First-principles data

When PtNiCu2Al4 (space group Pmmm) is calculated with r2SCAN meta-GGA, the density of states N(E) averaged over approximately EF ± 0.2 eV is 0.231 states/eV per atom. We ran rev-vdW-DF2 on HfPtSe4 (space group C2/m) ((100) biaxial strain, ε = -0.5%) and found that its density of states N(E) averaged over approximately EF ± 0.2 eV is 0.140 states/eV per atom, its total energy per atom referenced to zero strain is 0.447 meV/atom and its mean in-plane stress σ∥ (positive = tensile) is -0.547 GPa. When CuBaF3 (space group Pm-3m) is calculated with DFT (PBE) (remark: doubtful), the density of states N(E) averaged over approximately EF ± 0.2 eV is 0.116 states/eV per atom. We ran DFT (PBE) on Mo2Fe (space group Fmmm) (+3% uniaxial strain along [001]) (remark: doubtful) and found that its density of states N(E) averaged over approximately EF ± 0.2 eV is 0.692 states/eV per atom, its Fermi velocity averaged over the Fermi surface is 5.254 10⁵ m/s and its total energy per atom referenced to zero strain is 8.976 meV/atom. We ran PW91 on ruthenium dioxide (RuO2) (space group P42/mnm) (uniaxial [001] strain of +1%) and found that its density of states N(E) averaged over approximately EF ± 0.2 eV is 0.573 states/eV per atom, its total energy per atom referenced to zero strain is 1.261 meV/atom and its longitudinal stress in uniaxial tension (+) or compression (−) is 3.983 GPa. When Pd4Se (space group P-421c) (cell parameters taken from Pd4S) is calculated with AM05, the density of states N(E) averaged over approximately EF ± 0.2 eV is 0.426 states/eV per atom. When W2ZrC3 (space group P-3m1) is calculated with LAK, the density of states N(E) averaged over approximately EF ± 0.2 eV is 0.431 states/eV per atom. When ordered Hf0.5Ti0.5N (space group Pmmn) (cell parameters taken from HfZrN2) is calculated with DFT (PBE), the density of states N(E) averaged over approximately EF ± 0.2 eV is 0.366 states/eV per atom. We ran revPBE on NbW2Mo3 (space group Cmm2) ((010) biaxial strain, ε = -3%) and found that its density of states N(E) averaged over approximately EF ± 0.2 eV is 0.510 states/eV per atom. We ran WC on a free-standing 2D crystal of HfWS2Se2 and found that its density of states N(E) averaged over approximately EF ± 0.2 eV is 0.522 states/eV per atom. When NiCu3Al4 (space group P4/mmm) ((110) biaxial strain, ε = +1.5%) is calculated with DFT (PBEsol), the density of states N(E) averaged over approximately EF ± 0.2 eV is 0.248 states/eV per atom, the total energy per atom referenced to zero strain is 4.350 meV/atom and the mean in-plane stress σ∥ (positive = tensile) is 3.725 GPa. When Pb2TiRuO6 (space group P4/mmm) is calculated with DFT (PBEsol), the density of states N(E) averaged over approximately EF ± 0.2 eV is 0.371 states/eV per atom, the spin polarization near the Fermi level is 20.28 % and the max. atomic spin moment ms is 0.486 μB. When Hf2ZrNb2N5 (space group I4mm) ((100) biaxial strain, ε = -0.8%) is calculated with DFT (PBE), the density of states N(E) averaged over approximately EF ± 0.2 eV is 0.351 states/eV per atom and the mean in-plane stress σ∥ (positive = tensile) is -4.429 GPa. When Ge2In2STe4 (space group Cm) is calculated with DFT-LDA, the density of states N(E) averaged over approximately EF ± 0.2 eV is 0.349 states/eV per atom. When NiNbS4 (space group P-6m2) (+2.4% biaxial strain in the (0001) plane) is calculated with vdW-DF-cx, the density of states N(E) averaged over approximately EF ± 0.2 eV is 0.532 states/eV per atom, the total energy per atom referenced to zero strain is 11.21 meV/atom and the mean in-plane stress σ∥ (positive = tensile) is 4.416 GPa. We ran revPBE on osbornite (titanium nitride) ((001) biaxial strain, ε = +3%) and found that its density of states N(E) averaged over approximately EF ± 0.2 eV is 0.458 states/eV per atom and its Fermi velocity averaged over the Fermi surface is 6.611 10⁵ m/s. When CoCuIn3 (space group P3m1) ((11-20) plane strained biaxially by +2%, remaining dimensions unchanged) is calculated with DFT (PBE), the density of states N(E) averaged over approximately EF ± 0.2 eV is 0.428 states/eV per atom, the total energy per atom referenced to zero strain is 8.380 meV/atom and the mean in-plane stress σ∥ (positive = tensile) is 3.534 GPa. When Ta2NbC3 (space group Immm) (cell parameters taken from Ta2VC3) is calculated with DFT (PBEsol), the density of states N(E) averaged over approximately EF ± 0.2 eV is 0.291 states/eV per atom. When fcc nickel is calculated with DFT (PBE), the density of states N(E) averaged over approximately EF ± 0.2 eV is 1.700 states/eV per atom, the Fermi velocity averaged over the Fermi surface is 2.770 10⁵ m/s, the spin polarization near the Fermi level is -79.83 %, the GH is 93.21 GPa, the Young's modulus (Voigt–Reuss–Hill average) is 241.2 GPa and the C11 is 273.1 GPa. As measured, Ni (Fm-3m) has a shear modulus of 76 GPa (fcc), a Young's modulus of 199.5 GPa (293 K, unmagnetised, soft) and a C11 of 247 GPa (fcc). When cubic perovskite BaNbO3 (space group Pm-3m) is calculated with r2SCAN meta-GGA, the density of states N(E) averaged over approximately EF ± 0.2 eV is 0.251 states/eV per atom. When α-nickel(II) sulfide ((11-20) plane strained biaxially by +2.4%, remaining dimensions unchanged) is calculated with DFT (PBE), the density of states N(E) averaged over approximately EF ± 0.2 eV is 0.659 states/eV per atom. We ran r2SCAN meta-GGA on Nb3VC2N2 (space group Cm) and found that its density of states N(E) averaged over approximately EF ± 0.2 eV is 0.541 states/eV per atom. When PtNi3GeSi3 (space group Pm) ((001) biaxial strain, ε = -0.8%) is calculated with rVV10, the density of states N(E) averaged over approximately EF ± 0.2 eV is 0.367 states/eV per atom, the total energy per atom referenced to zero strain is 1.320 meV/atom and the mean in-plane stress σ∥ (positive = tensile) is -1.856 GPa. When orthorhombic NiGe (space group Pnma) (-1% biaxial strain in the (010) plane) is calculated with r2SCAN meta-GGA, the density of states N(E) averaged over approximately EF ± 0.2 eV is 0.291 states/eV per atom.